Task: estimate the HSE06 result for the Ta–vacancy complex (Ta_Zr–V_O) in baddeleyite (ZrO2) (charge 0, spin 1/2, on the O site with 4 Zr at a mean 2.21 Å, about C1 symmetry, nucleus: Ta with 6 O at 2.03 to 2.22 Å, part of the defect and with the most spin) (remark: transition-metal guests' couplings missed their lab check; much of the isotropic part may be the PAW potential's error; the PAW potential made test molecules' isotropic parts too large; the orbital term is left out, and may be large; the isotropic part lacks core polarization; in a test radical the isotropic part was over 25% off the all-electron value).
Answer: smallest-magnitude principal value of the ¹⁸¹Ta hyperfine coupling tensor -163 MHz, tantalum-181 hyperfine A-tensor principal value of intermediate magnitude -217 MHz and ¹⁸¹Ta hyperfine tensor principal value of largest magnitude -356 MHz

Q: What does HSE06 give for the C–Ta complex (C_O–Ta_Hf) in m-HfO2 (charge -2, spin 1/2, on the O site with 4 Hf at a mean 2.20 Å, about C1 symmetry, nucleus: Ta with 1 C at 2.03 Å and 6 O at 2.08 to 2.28 Å, part of the defect and with the most spin) (remark: transition-metal guests' couplings missed their lab check; much of the isotropic part may be the PAW potential's error; the PAW potential made test molecules' isotropic parts too large; the orbital term is left out, and may be large; the isotropic part lacks core polarization; in a test radical the isotropic part was over 25% off the all-electron value)?
A: The smallest-magnitude principal value of the ¹⁸¹Ta hyperfine coupling tensor is -352 MHz, the tantalum-181 hyperfine A-tensor principal value of intermediate magnitude is -385 MHz and the ¹⁸¹Ta hyperfine tensor principal value of largest magnitude is -549 MHz.